DFT results

We ran r2SCAN ΔSCF on r2SCAN+rVV10 geometries on a Si atom (in Cl3Si; bonded to 3 Cl, and to Ti of the surface; one of 2 alike) of the adsorbed product of the step Si2Cl6 → SiCl3* + SiCl3* (SiCl3 = trichlorosilyl) on clean TiN(100) surface (coverage 0.86 per nm²) (remark: not checked against measurements; the product may have lower forms) and found that its Si 2p3/2 CLS (reference: Si bonded to 3 Cl and Si in Si<sub>2</sub>Cl<sub>6</sub> gas, adsorbate-free surface WF added) is -4.51 eV, its Si 2p3/2 core-level shift in the initial-state approximation (referenced to Si bonded to 3 Cl and Si in gas-phase Si<sub>2</sub>Cl<sub>6</sub>, with the pre-adsorption work function added) is -2.39 eV and its core-hole relaxation part of the work-function-corrected ΔE<sub>B</sub>(Si 2p3/2) w.r.t. Si attached to 3 Cl and Si in gas-phase Si<sub>2</sub>Cl<sub>6</sub> (adsorbate-free surface's φ added) is -2.12 eV.